With LAK on r2SCAN geometries, we obtain for a Zn atom (bonded to 4 O; 3.76 Å from the defect) at interstitial H (charge -1; as H on metal; nearest metals In at 1.9 Å, In at 1.9 Å, Ga at 2.8 Å, Ga at 2.8 Å and Zn at 3.2 Å) in InGaZnO$_4$ in the amorphous phase (remark: such values missed their lab check; a learned potential made the glass; usually not the lowest form at this charge; includes a lasting rearrangement of the glass) a quadrupole coupling C_Q of ⁶⁷Zn of 34.3 MHz.